* CH₃O adsorbed on Mo(321), slab cell with a surface area of 1.11 nm²: optB88-vdW//rev-vdW-DF2 mean formation energy per adsorbate (0.9 per nm², against CH4(g), H2O(g) and H2(g)) -0.92 eV, mean formation energy per adsorbate (3.6 per nm², against CH4(g), H2O(g) and H2(g)) -0.91 eV, mean formation energy per adsorbate (5.4 per nm², against CH4(g), H2O(g) and H2(g)) -0.87 eV, mean formation energy per adsorbate (8.1 per nm², against CH4(g), H2O(g) and H2(g)) -0.67 eV, mean formation energy per adsorbate (9.0 per nm², against CH4(g), H2O(g) and H2(g)) -0.56 eV, mean formation energy per adsorbate (10.8 per nm², against CH4(g), H2O(g) and H2(g)) -0.29 eV